NbSi2 (niobium silicide) [No. 180], boron diffusing interstitially; r2SCAN+rVV10 on rescaled r2SCAN geometries (remark: not checked against measurements); migration barrier for 3D diffusion without ZPE correction: 2.50 eV; 3D diffusion barrier with r2SCAN zero-point correction: 2.48 eV